DFT results

When PbInIO<sub>6</sub> in P312, trigonal is calculated with r2SCAN+rVV10, the mean atomic volume is 15 Å^3/atom.
We ran r2SCAN meta-GGA on Mg2TaO3 in P-3m1 and found that its mean atomic volume is 10 Å^3/atom.
When CdZn<sub>2</sub>Mg<sub>3</sub>Se<sub>3</sub>Te<sub>3</sub> in Cm, monoclinic is calculated with r2SCAN meta-GGA, the mean atomic volume is 29 Å^3/atom.
When Na2InScSe4 in I-4 is calculated with N12-SX (remark: doubtful: it relaxed to a cell whose proportions differ from the given one's by over 8%), the mean atomic volume is 31 Å^3/atom.
When N in Cmcm, orthorhombic (at 3 GPa) is calculated with HSE06+D3(BJ), the mean atomic volume is 15 Å^3/atom.
When RhNb<sub>2</sub> in Fmmm, orthorhombic is calculated with HISS, the mean atomic volume is 16 Å^3/atom.
When NiNbSi in Imma, orthorhombic is calculated with DFT (PBEsol), the mean atomic volume is 13 Å^3/atom.
We ran MACE-MPA-0 (machine-learned potential) on ordered ZrNbAl<sub>0.5</sub>Ga<sub>0.5</sub> in Imma, orthorhombic and found that its mean atomic volume is 19 Å^3/atom.